Calculated properties

Ge3Si2C in P3m1
functional: RPBE
density of states within about 0.2 eV of the Fermi energy: 0.069 states/eV per atom

SnZrHfS6 in P3m1
functional: HSE06@PBE
calculated direct gap Eg,dir: 2.510 eV

ordered W0.75Mo0.25Te2 in P-6m2
functional: LDA
remark: doubtful: it includes the strain energy of another functional's geometry
E_form: -0.13 eV per atom

ordered Sn0.5Ge0.5 in P6_3mc, +1.6% strain along the [11-20] axis, no transverse cell relaxation
functional: r2SCAN
energy difference ΔE with respect to the unstrained lattice: 2.432 meV per atom
uniaxial stress (tension positive): 1.666 GPa

ordered Ba0.5Sr0.5Ti0.5Zr0.5O3 in F-43m, under biaxial strain of -2.4% in the (001) plane, other dimensions fixed
functional: CHGNet 0.3.0 (machine-learned potential)
energy difference ΔE with respect to the unstrained lattice: 19.61 meV per atom
mean in-plane normal stress in the tension-positive convention: -10.21 GPa

Hf2Mg3O7 in Cmc2_1, in the unit cell of Mg3Ti2O7
functional: PBEsol
avg. NN distance rNN: 1.959 angstrom
mean distance d_avg of the 6 nearest atoms from the Hf site: 2.032 angstrom

Ga4Br7 in R-3m, +0.75% isotropic strain within the (0001) plane
functional: r2SCAN
volume: 32.4 Å³/atom

AlW4Zr2Ta in P4/mmm, in the unit cell of TaNb2W4Al
functional: r2SCAN
density of states within about 0.2 eV of the Fermi energy: 0.919 states/eV per atom

InLiO2 in P4/mmm
functional: LDA
remark: doubtful: it includes the strain energy of another functional's geometry
E_form: -1.65 eV per atom

BeZrSi in P6_3/mmc, -1.5% isotropic strain within the (10-10) plane
functional: WC
volume: 14.0 Å³/atom

Rb2Ca2AsSb in P4mm
functional: r2SCAN
remark: doubtful: it includes the strain energy of another functional's geometry
E_form: -1.01 eV per atom

SnGe2O6 in C222
functional: rigid-ion Morse (force field)
remark: without LO-TO splitting
top zone-centre optical mode: 1037 cm-1

MoNb in R-3m
functional: PW91
volume: 17.5 Å³/atom

BeAl in P-6m2, at 4 GPa
functional: SevenNet-0 (machine-learned potential)
volume: 12.4 Å³/atom

Hf3Si3N8 in R3
functional: PBEsol
K0: 161 GPa

ordered PbS0.25Se0.25Te0.5 in C2/m, uniaxially strained by -0.75% along [100]
functional: GFN1-xTB (tight binding)
energy difference ΔE with respect to the unstrained lattice: 0.235 meV per atom
uniaxial stress (tension positive): -0.364 GPa

ErReAg4 in F-43m
functional: PBEsol
E_form: 0.43 eV per atom

MoNbS3Se in P3m1, under 6 GPa
functional: GFN1-xTB (tight binding)
density of states within about 0.2 eV of the Fermi energy: 0.738 states/eV per atom

MgZrOs2C4 in P4mm
functional: PBE
volume: 12.3 Å³/atom

AlBSb2, free-standing 2D crystal
functional: PBEsol
ionisation energy: 4.87 eV

TaK2AsO6 in Fm-3m
functional: PBEsol
G_VRH: 139.2 GPa
Young's modulus (Voigt–Reuss–Hill average): 337.4 GPa
elastic constant C11: 403.7 GPa
elastic constant C12: 90.56 GPa
elastic constant C44: 128.8 GPa

SnTiBa2O6 in Pmm2, uniaxially strained by -0.8% along [001]
functional: PET-OMAD-S (machine-learned potential)
volume: 13.4 Å³/atom

ZrNCl, free-standing 2D crystal, biaxial in-plane strain ε = +1.2%
functional: WC
calculated direct gap Eg,dir: 1.628 eV

Ag3TlSe2 in C2/m, -1.6% isotropic strain within the (001) plane
functional: r2SCAN
energy difference ΔE with respect to the unstrained lattice: 1.842 meV per atom
mean in-plane normal stress in the tension-positive convention: -0.776 GPa